How well do first-principles methods describe Ce3InS6 (P21212)?

### Density
| source | value | notes |
|---|---|---|
| expt. | 5.18 g/cm³ | La3InS6 type, directly measured density |
| DFT-r2SCAN | 5.16 g/cm³ | calculated |